Ca2LaMoO6 [P2_1/c] | r2SCAN+U | shear modulus G 56.5 GPa | Young's modulus E 149 GPa | transverse contraction ratio 0.31 | ρ 4.95 g cm⁻³ | inverse volume compressibility 133 GPa | AU 0.27
ordered Zr3Ga0.5Al0.5 [P-6m2] | r2SCAN meta-GGA | shear modulus G 46.2 GPa | Young's modulus E 120 GPa | transverse contraction ratio 0.30 | ρ 6.40 g cm⁻³ | inverse volume compressibility 102 GPa | AU 0.36